[hybrid DFT (HSE06)] PbSrSn2O6 (P4mm): calculated direct band gap = 3.318 eV
[DFT (PBEsol)] GaAl2B3N6 (Cm), +3% uniaxial strain along [100], other dimensions held: calculated direct band gap = 3.769 eV
[PBE0@PBE] Cs2InBiBrCl5 (I4mm), -1.5% uniaxial strain along [001]: calculated direct band gap = 2.454 eV
[hybrid DFT (HSE06)] Mg2ZnO3 (P-3m1): calculated direct band gap = 4.756 eV
[HSEsol] AlPb2TaO6 (Pmm2): calculated direct band gap = 2.506 eV
[HSE06@PBE] GaAl2Sb3 (P3m1), -2.4% uniaxial strain along [0001]: calculated direct band gap = 0.726 eV
[hybrid DFT (HSE06)] ZrPCl (P3m1), +2.4% biaxial strain in the (0001) plane: calculated direct band gap = 2.635 eV
[PBEsol+D3] lanthanum lutetium oxide (R-3c), at 4 GPa: calculated direct band gap = 3.702 eV [experiment: LaLuO3 (perovskite, Pnma) at ambient pressure: optical gap = 5.6 eV]